{"compound": "O vacancy with added 2 F near the interface of SiO2 on Si0.75Ge0.25(001) strained to Si", "system": "depth in a-SiO₂ = 5.6 Å, relative to interface 1", "method": "HSE06", "remark": "one site in one model; shallow levels aren't counted; its depth differs with its charge", "charge state stable throughout the band gap of Si₀.₇₅Ge₀.₂₅ [e]": 0.00}